Computed values

formula & symmetry & case & functional & result \\
\hline
CrVZrN$_{3}$ & #156 & - & PBEsol+SOC & density of states within about 0.2 eV of the Fermi level 0.483 states/eV per atom; largest spin moment on one atom 2.234 μB; largest orbital moment on one atom, in size 0.023 μB \\
Co$_{3}$AgAl$_{4}$ & #123 & at 6 GPa & DFT-LDA & density of states within about 0.2 eV of the Fermi level 0.481 states/eV per atom \\
Ba3LaZn4 & P4/mmm & - & PBEsol+SOC & density of states within about 0.2 eV of the Fermi level 0.800 states/eV per atom \\
MnCu$_{4}$S$_{5}$ & #82 & +1% biaxial strain in the (001) plane & BEEF-vdW & density of states within about 0.2 eV of the Fermi level 0.497 states/eV per atom; spin polarisation near the Fermi level 32.33 %; largest spin moment on one atom 1.859 μB \\